Calculated properties

compound & system & method & remark & oxygen partial atomic charge (IAO scheme, ground state) [e] \\
\hline
amorphous Al2O3 on amorphous InGaZnO4 & O atom (bonded to 1 S at 1.62 Å and 2 Al at 1.81 to 1.95 Å; bonded to the added S; 3.8 Å into the amorphous Al2O3 from the interface) at an O vacancy with added S (charge +4; 5.3 Å into the amorphous Al2O3 from the interface) in a stack & HSE06 hybrid DFT & one small model of the interface; includes a wider rearrangement of the stack; atoms move off their sites & -0.73 \\
amorphous SiO2 on β-Ga2O3(001) & O atom (bonded to 2 Si at 1.60 to 1.61 Å with an angle of 134°; 6.0 Å into the amorphous SiO2 from the interface) in a stack & HSE06 hybrid DFT & one small model of the interface & -0.93 \\
amorphous SiO₂ capped with amorphous Al₂O₃ & O atom (bonded to 3 Al at 1.75 to 2.00 Å; 2.4 Å from the defect's centre; 3.0 Å into the amorphous Al2O3 from the interface) at an O vacancy with added 2 H (charge +4; 1.4 Å into the amorphous Al2O3 from the interface) in a stack & HSE06 hybrid DFT & one small model of the interface; includes a wider rearrangement of the stack; an unsure alignment; the passivant doesn't stay bonded at the defect & -0.88 \\
orthorhombic-phase (100) Hf₀.₅Zr₀.₅O₂ on top of a-SiO₂ & O atom (bonded to 1 N at 1.21 Å and 1 Zr at 2.35 Å with an angle of 82°; bonded to the added N; 0.6 Å into the amorphous SiO2 from the interface) at an O vacancy with added N (charge +3; spin moment 2 μB; 0.1 Å into the orthorhombic Hf0.5Zr0.5O2 from the interface) in a stack & HSE06 hybrid DFT & one small model of the interface; the alloy is an ordered stand-in; includes a wider rearrangement of the stack; atoms move off their sites & -0.16 \\
HfO₂/SiO₂ on Si₀.₇₅Ge₀.₂₅(001) pseudomorphically strained to Si & O atom (bonded to 2 Si at 1.66 to 1.67 Å with an angle of 164°; 2.7 Å from the defect's centre; 2.8 Å into the amorphous SiO2 from the Si0.75Ge0.25/SiO2 interface at the channel's lower face) at interstitial H (charge +1; 2.8 Å into the amorphous SiO2 from the SiO2/HfO2 interface nearest the channel's lower face) in a stack & HSE06 hybrid DFT & one small model of the interface; the alloy is an ordered stand-in & -0.90 \\
amorphous In₃GaZn₂O₈ capped with amorphous HfO₂ & O atom (bonded to 1 H at 0.97 Å, 1 Ga at 1.90 Å and 1 In at 2.21 Å; bonded to the added H; 6.3 Å into the amorphous In3GaZn2O8 from the interface) at W on In's site with added H (charge +4; 4.5 Å into the amorphous In3GaZn2O8 from the interface) in a stack & HSE06 hybrid DFT & one small model of the interface; includes a wider rearrangement of the stack & -0.79 \\